{"formula": "ordered TiTa0.5Nb0.5RuAl5", "sg": "I4/mmm", "xc": "r2SCAN", "electronic density of states near the Fermi level (within about 0.4 eV) [states/eV per atom]": 0.606, "mixing enthalpy with respect to P4/mmm TiTaRuAl5 and P4/mmm TiNbRuAl5 [meV per atom]": -0.213}
{"formula": "Mn2SiY", "sg": "R3m", "xc": "r2SCAN", "electronic density of states near the Fermi level (within about 0.4 eV) [states/eV per atom]": 0.686}
{"formula": "Ir6TaZr", "sg": "P4/mmm", "case": "neutral Zr antisite on the Ta site (Zr_Ta), supercell size: 32 atoms", "xc": "PBEsol", "electronic density of states near the Fermi level (within about 0.4 eV) [states/eV per atom]": 0.600}
{"formula": "C2SbSc4Sn", "sg": "P-6m2", "case": "neutral vacant Sc site (Va_Sc) (site 1 of 2), supercell size: 32 atoms", "xc": "HSE06", "electronic density of states near the Fermi level (within about 0.4 eV) [states/eV per atom]": 0.221}
{"formula": "GeHgSe", "sg": "P3m1", "case": "Ga substituting for Hg (Ga_Hg), doped with 25% gallium", "xc": "PBEsol", "electronic density of states near the Fermi level (within about 0.4 eV) [states/eV per atom]": 0.299}
{"formula": "Hf2Pd3Pt3", "sg": "P6_3/mmc", "case": "neutral Pt antisite on the Pd site (Pt_Pd), supercell size: 32 atoms", "xc": "mBEEF", "electronic density of states near the Fermi level (within about 0.4 eV) [states/eV per atom]": 0.183}
{"formula": "Al", "sg": "P4_132", "case": "Zn on a lattice site (Zn_Al) (site 1 of 2), sublattice concentration 1/40", "xc": "r2SCAN+D3(BJ)-ATM", "remark": "doubtful", "electronic density of states near the Fermi level (within about 0.4 eV) [states/eV per atom]": 0.359}
{"formula": "Al4Fe3Zn", "sg": "P4/mmm", "case": "neutral interstitial C atom (C_i), supercell size: 32 atoms", "xc": "BEEF-vdW", "remark": "doubtful", "electronic density of states near the Fermi level (within about 0.4 eV) [states/eV per atom]": 0.574, "spin polarization near E_F [%]": -12.14, "total magnetic moment per cell [μ_B]": 4.726, "largest local magnetic moment (spin contribution) [μ_B]": 1.416}
{"formula": "OPdSc3", "sg": "Cmcm", "xc": "HSE06", "electronic density of states near the Fermi level (within about 0.4 eV) [states/eV per atom]": 0.596}
{"formula": "C2MoSi", "sg": "P1", "case": "neutral Si antisite on the Mo site (Si_Mo) (site 1 of 3), supercell size: 24 atoms", "xc": "PBEsol", "remark": "doubtful: it relaxed to a cell whose proportions differ from the given one's by over 8%", "electronic density of states near the Fermi level (within about 0.4 eV) [states/eV per atom]": 0.379}
{"formula": "AlNiRh2", "sg": "P4/mmm", "xc": "MVS", "remark": "doubtful: the average over energy may be far from the value at the Fermi level itself, and can even change the other way", "electronic density of states near the Fermi level (within about 0.4 eV) [states/eV per atom]": 0.997}
{"formula": "SrMg4Pd2", "sg": "P42/mnm", "case": "neutral Mg-on-Pd antisite, 28-atom cell", "xc": "HISS", "electronic density of states near the Fermi level (within about 0.4 eV) [states/eV per atom]": 0.345}
{"formula": "Te4Ti5", "sg": "I4/m", "case": "Br substituting for Te (Br_Te), sublattice concentration 1/12", "xc": "PBEsol", "electronic density of states near the Fermi level (within about 0.4 eV) [states/eV per atom]": 0.794}
{"formula": "Se6TiV2", "case": "neutral vacant vanadium site (Va_V) in a sheet, supercell size: 27 atoms", "xc": "r2SCAN", "electronic density of states near the Fermi level (within about 0.4 eV) [states/eV per atom]": 0.389, "spin polarization near E_F [%]": 40.54, "total magnetic moment per cell [μ_B]": 2.782, "largest local magnetic moment (spin contribution) [μ_B]": 1.080}
{"formula": "BiGeLa4Te2", "sg": "P2/m", "case": "In substituting for Bi (In_Bi), sublattice concentration 1/4", "xc": "r2SCAN", "electronic density of states near the Fermi level (within about 0.4 eV) [states/eV per atom]": 0.333}
{"formula": "Mo3Al2C", "sg": "P4132", "case": "Sn substituting for Al, 1 in 16", "xc": "HISS", "remark": "doubtful: the cells may differ in a second way, such as a distortion that only some of them made, so their differences needn't come from the stated change", "electronic density of states near the Fermi level (within about 0.4 eV) [states/eV per atom]": 0.410}